Calculated properties

Ag2O (Fm-3m) / PBE / elastic constant C11: 131.3 GPa / elastic constant C12: 71.87 GPa / elastic constant C44: -6.65 GPa
trigonal MgZnSe2 (P3m1), P3m1 order with 12% unlike pairs / LDA / calculated band gap: 1.3 eV
Sb2S3 (R-3m) / rev-vdW-DF2 / shear modulus (Hill average): 26.58 GPa / Young's modulus (Hill average): 65.52 GPa / elastic constant C11: 99.77 GPa / elastic constant C12: 27.68 GPa / elastic constant C13: 23.71 GPa
SrCa2F6 (I4/mmm), -2% biaxial strain in the (001) plane / PBE / hole mass (harmonic mean over directions): 2.134 m_e / energy relative to the unstrained cell: 5.920 meV/atom / mean in-plane stress, positive in tension: -3.263 GPa